- amorphous In-Zn-O with In:Zn = 5:1, O atom (bonded to 4 In; 3.62 Å from the defect) at interstitial H (charge -1; as a hydroxyl; nearest metals In at 2.6 Å, In at 2.8 Å, In at 2.8 Å, In at 2.8 Å and In at 2.8 Å): r2SCAN (remark: not checked against measurements; a learned potential made the glass; it may ionize in a larger cell; metals trap two of the electrons, and in HSE06 such forms are almost never as stable as charge +1; includes a lasting rearrangement of the glass; without the cell's charged background, about 0.2 eV higher per unit of positive charge; with the core hole its sign may differ) O 1s BE shift (initial state only) vs. mean O BE of the defect-free film -0.32 eV, O 1s BE shift (initial state only, same atom, defective minus pristine) -0.34 eV
- P_ad on the (100) face of W, P coverage 1.2 atoms/nm², lowest-energy site: BEEF-vdW on rescaled rev-vdW-DF2 geometries (remark: the same calculation in rev-vdW-DF2 missed its lab check on pure metals) adsorption energy of P relative to gas-phase PH3 − 3/2 H2 (negative = exothermic) -3.35 eV
- molybdenum monocarbide in #187, interstitial Ga diffusion: r2SCAN Bader charge on Ga in the most stable configuration 0.44 e, Ga magnetic moment in the lowest-energy configuration 0 μ_B, relaxation volume Ω_rel of the lowest-energy state 16.2 Å³, closest Ga-C contact in the lowest-energy structure 1.87 Å, closest Ga-Mo contact in the lowest-energy structure 2.34 Å
- amorphous indium gallium zinc oxide with an atomic ratio of In:Ga:Zn = 3:1:2, O atom (bonded to 1 In, 1 Ga and 1 Zn; 3.23 Å from the defect) at an O vacancy (charge 0; the missing O was bonded to 1 In and 2 Zn; nearest metals Zn at 1.7 Å, Zn at 1.8 Å, In at 1.8 Å, In at 3.2 Å and Ga at 3.5 Å): HSE06 on r²SCAN geometries (remark: such values missed their lab check; a learned potential made the glass; the sign means little, as η is near 1) ¹⁷O quadrupole coupling constant (C_Q) 5.65 MHz
- β-ZrF4(100) with one additional formula unit of ZrF4, ligand transfer F* + Zn(C2H5)2 → C2H5* + ZnF(C2H5), which hands C2H5 to the added Zr atom (originally bonded to 6 F), surface area of 1.54 nm² per cell: HSE06-D3(BJ)//r²SCAN+rVV10 (remark: not checked against measurements) adsorption energy before reaction (negative if bound) -0.79 eV, reaction energy from the separated reactants to the adsorbed products, before desorption -0.67 eV, energy of the separated products relative to the separated reactants, in the most stable surface configuration found 0.73 eV
- amorphous phase of ZnSnO3, reaction Zn-O + H2 → Zn-H + H-O of one molecule with one Zn-O bond, one scissile bond (2 Å, chosen for a low TS), attacked Zn center bound to 4 O, leaving-group O to 1 Zn and 2 Sn at 102° and 117° to the scissile bond: r²SCAN+rVV10 (remark: a learned potential made the glass; other bonds change too) zero-point energy correction to the pre-reaction complex energy (relative to the free gas and the empty glass) 0.17 eV
- tantalum(IV) carbide in #225, self-supporting film (orientation (111), thickness 1.93 nm), 15-atomic-layer slab, Ta termination on both surfaces, 300 K, current ∥ [1-21]: RPBE on rescaled r²SCAN geometries (remark: not checked against measurements) ballistic conductance divided by width (Gb/W) 13.3 G₀/nm, Sharvin conductance per unit cross section GSh/A 0.527 ×10¹⁵ S/m², ratio of ballistic conductance per cross-sectional area to that of the bulk 0.483, (σ/τ)/(σ/τ)_bulk at equal constant τ 0.263
- H-terminated Si(110) (one H per surface Si atom), reaction Si-H* + Si2Cl6 → Si-Si(SiCl3)Cl2* + HCl (ligand exchange on a hydrogen-ended surface; SiCl3 = trichlorosilyl), in-plane supercell area of 1.25 nm²: transition-state theory on HSE06-D3(BJ)//r²SCAN+rVV10 (remark: not checked against measurements) lg(k/s⁻¹) for passage over the barrier from the adsorbed state at 300 °C -8.6, lg(k/s⁻¹) for passage over the barrier from the adsorbed state at 400 °C -5.4